Calculated properties

Within LAK on r2SCAN geometries, an O atom (bonded to 2 In and 2 Zn; 3.43 Å from the defect) at interstitial H (charge -1; as a hydroxyl; nearest metals Ga at 2.6 Å, Ga at 2.7 Å, Zn at 2.8 Å, In at 2.9 Å and In at 3.0 Å) in InGaZnO4 in a low-density amorphous state at 5.53 g/cm³ (remark: such values missed their lab check; a learned potential made the glass; metals trap two of the electrons, and in HSE06 such forms are almost never as stable as charge +1; includes a lasting rearrangement of the glass) is found to have a ¹⁷O QCC (C_Q) of 1.75 MHz. gaseous Zn(C2H5)Br (10 Pa diluted in 100 Pa N2) was studied in unimolecular rate theory on r2SCAN-D4//PBE0-D3(BJ) (remark: the same calculation in ωB97M-V missed its lab check on main-group rates), where its log10(total rate constant/s⁻¹) for single-step unimolecular thermal decomposition at 100 °C equals -15.6, its log10(total rate constant/s⁻¹) for single-step unimolecular thermal decomposition at 200 °C equals -9.5, its log10(total rate constant/s⁻¹) for single-step unimolecular thermal decomposition at 300 °C equals -5.5, its log10(total rate constant/s⁻¹) for single-step unimolecular thermal decomposition at 400 °C equals -2.6 and its onset temperature of one-step unimolecular decomposition, criterion k_tot = 0.01 s⁻¹ equals 425 °C. Within ωB97M(2)//PBE0-D3(BJ), the gas-phase reaction SeH2 → SeH + H is found to have an enthalpy of bond dissociation at 298 K of 328.3 kJ/mol. Mn migration by the interstitial mechanism in 4H-SiC in P63mc (path: the lowest for long-range travel within one plane, charge +2) was studied in r2SCAN (remark: not checked against measurements), where its activation barrier for hopping equals 2.37 eV and its activation volume for migration (positive when the barrier increases with pressure) equals 2.1 Å3.